| compound | case | method | remark | core-level Mo 3d5/2 binding energy (from the Fermi level, calibrated to one measured line) [eV] | core-level Mo 3d5/2 binding-energy shift (relative to the substrate's own line) [eV] |
|---|---|---|---|---|---|
| pristine molybdenum (110) substrate | surface Mo atom (bonded to 10 Mo, and to C of the adsorbate; level with the adsorbate-free surface's top heavy atom; one of 3 alike) beside intact adsorbed CoCp2, surface coverage 0.89 nm⁻² | RPBE ΔSCF on r2SCAN+rVV10 geometries | its lab check passed, but had no case like this; partly dissociated, with a bond stretched by over 18% | 227.69 | -0.21 |